## ZnAlSbTe in R3m
GGA-PBEsol results
cell volume per atom: 28 Å³/atom

## AuPdCa2 in Cmmm, no. 65
HSE results
calculated band-gap energy: 0.0 eV

## AlNb4C3 MAX phase, substitutional Mo impurity at the Nb site (3-fold site), x_Mo = 4.17%
r²SCAN results
unit-cell parameter a: 3.142 Å
c lattice constant: 24.19 Å
average distance from the dopant site to its 3 nearest neighbors: 2.117 Å
change in cell volume per atom: -0.377 %

## Fe2MnTi3 in P4/mmm, no. 123, neutral Mn-on-Fe antisite, 24 atoms per supercell
GGA-PBEsol results
density of states within about 0.4 eV of the Fermi energy: 0.713 states/eV per atom
DOS spin polarization near EF: -22.32 %
M_tot per cell: 2.372 μB
maximum local spin moment: 0.668 μB

## Al2CuPt3 in P4/mmm, no. 123, (110)-oriented surface, t_film = 6.0 Å
GGA-PBEsol results
remark: doubtful
density of states within about 0.2 eV of the Fermi energy: 0.479 states/eV per atom

## scheelite-type MoSrO4, substitutional H impurity at the O site, x_H = 2.5%
PBEsol+DMFT results
largest long-lived d-shell local moment in the paramagnetic state: 0.883 μB
largest equal-time local magnetic moment of any d shell: 1.695 μB

## CuHfP2 in P4/nmm
HSE results
remark: doubtful: it includes the strain energy of another functional's geometry
formation energy from the elements: -0.8 eV atom⁻¹

## Ti3Sn in Pm-3m, Li substituting for Sn, 1 in 8
MACE-MPA-0 (machine-learned potential) results
substitution energy E_sub: 2.3 eV

## Co2FeW in P4/mmm, no. 123, substitutional Cu impurity at the Fe site, substituted fraction x = 1/8
HSEsol results
remark: doubtful: the cell isn't fully relaxed
density of states within about 0.4 eV of the Fermi energy: 0.319 states/eV per atom

## Pb2ZnRh4Fe in P4/mmm, no. 123
PBEsol+DMFT results
largest long-lived d-shell local moment in the paramagnetic state: 2.920 μB
largest equal-time local magnetic moment of any d shell: 3.040 μB

## Al3PtMg3Ge2 in P-62m, no. 189, substitutional Pb impurity at the Ge site, substituted fraction x = 1/6
MS-PBEl results
density of states within about 0.4 eV of the Fermi energy: 0.211 states/eV per atom

## Cu2GeSe3 in Cmc21, no. 36, (010)-oriented surface, t_film = 10.1 Å
GGA-PBEsol results
remark: doubtful: the gap is so narrow that the bands may be crossed or inverted
calculated lowest direct band-gap energy E_dir: 0.204 eV
experimental value: bulk Cu2GeSe3 (Imm2): band gap 0.78 eV (direct)